Q: What does DD-PBE0 on HSE06 geometries give for Cd on In's site next to Cd on In's site in zinc-blende InP [F-43m] (charge -1, spin 1/2, about C2v symmetry, nucleus: In with 4 P at 2.55 to 2.57 Å, 6.4 Å from the atom with the most spin, mean of 2 alike) (remark: probably depends on the cell's size; rough, as it's sensitive to the k-mesh; the isotropic part lacks core polarization)?
A: The ¹¹⁵In isotropic hyperfine constant is -28.1 MHz and the axial hyperfine parameter b for indium-115 (with A∥ = a + 2b) is 5.51 MHz.

Task: estimate the HSE06 hybrid DFT result for substitutional vanadium on the In site in bixbyite indium oxide (charge 0, spin 1, on the In site with 6 O at a mean 2.19 Å, about C2 symmetry, nucleus: In with 6 O at 2.16 to 2.21 Å, 3.34 Å from the atom with the most spin, mean of 2 alike) (remark: the isotropic part lacks core polarization).
Answer: ¹¹⁵In isotropic hyperfine constant 52.8 MHz and axial hyperfine parameter b for indium-115 (with A∥ = a + 2b) 0.88 MHz

Task: estimate the r2SCAN on HSE06 geometries result for Hf on In's site next to a vacancy of In in InGaZnO4 [P2/m] (Ga and Zn ordered in rows, charge -1, spin 1/2, on the In site with 6 O at a mean 2.19 Å and the In site with 6 O at a mean 2.19 Å, about C1 symmetry, nucleus: In with 6 O at 2.11 to 2.26 Å, 3.99 Å from the atom with the most spin) (remark: the isotropic part lacks core polarization).
Answer: ¹¹⁵In isotropic hyperfine constant -8.81 MHz and axial hyperfine parameter b for indium-115 (with A∥ = a + 2b) 0.20 MHz

Task: estimate the HSE06 hybrid DFT result for a Sb–In defect pair (SbSn–InSn) in rutile tin dioxide [P4_2/mnm] (charge +1, spin 1/2, about Cs symmetry, nucleus: In with 6 O at 2.10 to 2.28 Å, part of the defect, 2.28 Å from the atom with the most spin) (remark: the isotropic part lacks core polarization).
Answer: ¹¹⁵In isotropic hyperfine constant -45.9 MHz and axial hyperfine parameter b for indium-115 (with A∥ = a + 2b) -1.80 MHz